Q: What does DFT-r2SCAN give for a vacant Ga site (VGa) in gallium nitride (GaN) (total magnetic moment 1 μB for q = -2 and 0 μB for q = -3) (remark: such values missed their lab check)?
A: The Franck–Condon shift d<sub>FC</sub> in charge state -2, from the geometry of charge state -3 is 0.31 eV, the S (q = -2, from the q = -3 geometry) is 6.5, the effective phonon energy ħΩ in charge state -2, along the -2/-3 configuration coordinate is 33 meV, the Franck–Condon shift d<sub>FC</sub> in charge state -3, from the geometry of charge state -2 is 0.50 eV, the S (q = -3, from the q = -2 geometry) is 10 and the effective phonon energy ħΩ in charge state -3, along the -2/-3 configuration coordinate is 41 meV.

Q: What does RPBE on rescaled rev-vdW-DF2 geometries give for P substituting for one Rh atom at a depth of 1.8 Å in Rh(100) (remark: the same calculation in rev-vdW-DF2 missed its lab check on pure metals; metastable, as the impurity lies lower away from the site)?
A: The formation energy of substitutional P at the Rh site relative to PH<sub>3</sub>(g) − 3/2 H<sub>2</sub>(g) and Rh(s) is -0.40 eV and the segregation energy relative to the equivalent site 3.7 Å below the surface (negative if this site is favored) is -0.51 eV.